We ran PBEsol + dilute-defect thermodynamics on Ni2Al3 [P-3m1] (0.2 at.% excess Ni) (remark: the same calculation in r2SCAN missed its lab check on diffusion in compounds; a lower path may exist) and found that its apparent c-axis diffusion activation energy at 300 °C, Al antisite–vacancy complex mechanism, formation plus migration is 5.08 eV, its apparent c-axis diffusion activation energy at 300 °C, Ni antisite–vacancy complex mechanism, formation plus migration is 5.40 eV, its effective activation energy for divacancy-mediated diffusion along the c axis at 300 °C (formation + migration) is 4.72 eV and its apparent activation energy for diffusion parallel to c by the Ni interstitial mechanism at 300 °C, formation and migration energies combined is 4.97 eV.